Compound & Symmetry & System & Functional & Remark & Density of states within about 0.4 eV of the Fermi level [states/eV per atom] \\
\hline
SnSi5Ge5C & Pm & neutral C-on-Ge antisite (site 1 of 5), 24-atom cell & PBEsol & - & 0.182 \\
Mo$_3$Sb$_7$ & Im-3m & - & LAK & doubtful & 0.686 \\
HfWO$_5$ & Pm & N dopant on an O site (site 2 of 5), doped with 5% nitrogen & PW91 & - & 0.190 \\
WP & P-6m2 & S dopant on a P site, doped with 25% sulfur & vdW-DF-C09 & - & 0.381 \\
Sr$_2$TiRuO$_6$ & P4/mmm & - & vdW-DF-cx & - & 0.377 \\
ScAu$_3$ & P6$_3$/mmc & neutral Au-on-Sc antisite, 24-atom supercell & r2SCAN & - & 0.440 \\
AgAl$_6$ & C2/m & - & TPSS & - & 0.381 \\
Lu$_2$Zn$_{17}$ & R-3m & - & RPBE+D3+U & - & 0.225 \\
ZrTa$_4$C$_5$ & R-3m & Mo dopant on a Zr site, 1 out of 4 & rev-vdW-DF2 & doubtful & 0.304 \\
Ti3IrSi4 & Pm & neutral Si-on-Ir antisite, 32-atom cell & LDA & - & 0.569 \\
Ga3AlN3As & P3m1 & neutral Ga-on-As antisite, 32-atom cell & PBE+D3(BJ) & - & 0.110 \\
WAu3 & Fm-3m & - & AM05 & doubtful & 0.837 \\